Calculations on MgMn2RuC [P4/mmm, No. 123] with r2SCAN yield a wavelength (dip in reflectance) of 480 nm and a reflectance (dip in reflectance) of 45 %.

With r2SCAN+rVV10, we obtain for La2N [P-3m1] a wavelength (dip in reflectance) of 450 nm and a reflectance (dip in reflectance) of 16 %.

With r2SCAN, we obtain for Ni4PdAl5 [P4/mmm, No. 123] a wavelength (dip in reflectance) of 590 nm and a reflectance (dip in reflectance) of 30 %.

Calculations on HfTi2Nb [P4/mmm, No. 123] with r2SCAN yield a wavelength (dip in reflectance) of 520 nm and a reflectance (dip in reflectance) of 47 %.

Calculations on Dy2PtAl6Si4 [R-3m] with r2SCAN yield a wavelength (dip in reflectance) of 460 nm and a reflectance (dip in reflectance) of 44 %.

Calculations on La6TeBr8 [R-3, No. 148] with r2SCAN+rVV10 yield a wavelength (dip in reflectance) of 530 nm and a reflectance (dip in reflectance) of 35 %.

With r2SCAN, we obtain for Sr2Au3Al4Sb [P-4m2, No. 115] a wavelength (dip in reflectance) of 600 nm and a reflectance (dip in reflectance) of 46 %.

With r2SCAN, we obtain for MoPdPt [Pnma, No. 62] a wavelength (dip in reflectance) of 710 nm and a reflectance (dip in reflectance) of 60 %.

With r2SCAN, we obtain for WNi4Pd [F-43m] a wavelength (dip in reflectance) of 660 nm and a reflectance (dip in reflectance) of 62 %.

Calculations on CaAl3Ge [I4mm, No. 107] with r2SCAN yield a wavelength (dip in reflectance) of 690 nm and a reflectance (dip in reflectance) of 53 %.

With r2SCAN, we obtain for MoCo8 [I4/mmm, No. 139] a wavelength (dip in reflectance) of 520 nm and a reflectance (dip in reflectance) of 60 %.

Calculations on Y2AuAl8 [P4/mmm, No. 123] with r2SCAN yield a wavelength (dip in reflectance) of 620 nm and a reflectance (dip in reflectance) of 53 %.

Calculations on Mg2NbRh5B2 [P4/mbm, No. 127] with r2SCAN yield a wavelength (dip in reflectance) of 570 nm and a reflectance (dip in reflectance) of 47 %.

With r2SCAN, we obtain for ScNi4Sb [F-43m, No. 216] a wavelength (dip in reflectance) of 670 nm and a reflectance (dip in reflectance) of 58 %.

Calculations on Ca2IrCuN [P4/mmm, No. 123] with r2SCAN yield a wavelength (dip in reflectance) of 550 nm and a reflectance (dip in reflectance) of 51 %.

Calculations on BaRu2Sn2B [P4/mmm, No. 123] with r2SCAN yield a wavelength (dip in reflectance) of 540 nm and a reflectance (dip in reflectance) of 39 %.

With r2SCAN, we obtain for CaHf2Rh3 [P4/mmm, No. 123] a wavelength (dip in reflectance) of 460 nm and a reflectance (dip in reflectance) of 32 %.

Calculations on FeCo3 [I4/mmm, No. 139] with r2SCAN yield a wavelength (dip in reflectance) of 400 nm and a reflectance (dip in reflectance) of 51 %.

Calculations on BaAu4Bi [F-43m, No. 216] with r2SCAN yield a wavelength (dip in reflectance) of 540 nm and a reflectance (dip in reflectance) of 46 %.

With r2SCAN, we obtain for La3Ag4Si4 [Immm, No. 71] a wavelength (dip in reflectance) of 740 nm and a reflectance (dip in reflectance) of 42 %.

Calculations on LaRhSn [P-62m] with r2SCAN yield a wavelength (dip in reflectance) of 660 nm and a reflectance (dip in reflectance) of 47 %.

With r2SCAN, we obtain for Hf6In2N [Fm-3m, No. 225] a wavelength (dip in reflectance) of 440 nm and a reflectance (dip in reflectance) of 47 %.

With r2SCAN, we obtain for Ca12Cu6In [Im-3, No. 204] a wavelength (dip in reflectance) of 660 nm and a reflectance (dip in reflectance) of 61 %.

Calculations on ScTaSn [P4/nmm, No. 129] with r2SCAN yield a wavelength (dip in reflectance) of 550 nm and a reflectance (dip in reflectance) of 49 %.